{"formula": "tBuNH2 adsorbed on amorphous SiO2 with 4.1 OH per nm²", "case": "coverage 0.69 per nm², reacted: C4H12N (with H from the surface, unbound)", "xc": "rev-vdW-DF2//r2SCAN+rVV10", "remark": "the same calculation in r2SCAN+rVV10 missed its lab check; one small patch, and a learned potential made the glass; the surface is metastable, as it has a lower form; other products may be lower", "reactive adsorption energy from the gas (negative if exothermic) [eV]": -1.32}
{"formula": "GaEt3 adsorbed on bare Co(0001)", "case": "coverage 1.19 per nm², reacted: split into GaC4H10 (on Co) and C2H5 (on Co), 1 Ga-C bond opened", "xc": "r2SCAN+rVV10", "remark": "this method missed its lab check; other products may be lower", "reactive adsorption energy from the gas (negative if exothermic) [eV]": -2.33}